Computed values

| Crystal | Symmetry | System | Theory | Remark | Formation energy with the Fermi level at midgap [eV] |
|---|---|---|---|---|---|
| monoclinic BaTi2F10 | C2/c | Ba self-interstitial, at the allowed chemical potentials that minimize its formation energy | r²SCAN with HSE06 band edges | further charges may be stable | -0.22 |
| triclinic LiGeSe2 | P-1 | substitutional Sb impurity at the Se site, 2i, frac. coords. 0.29 0.78 0.4, growth conditions minimizing the defect's E_form | r²SCAN with HSE06 band edges | further charges may be stable | 1.05 |